First-principles data

We ran r2SCAN+rVV10 on Sr6Sb2AsP in P21/c and found that its bulk/shear modulus ratio is 2.02, its longitudinal sound velocity is 3.82 km s⁻¹, its vt is 2.09 km s⁻¹, its Debye-averaged speed of sound is 2.33 km s⁻¹, its Debye temperature TD is 208 K and its κ_min is 0.40 W/mK.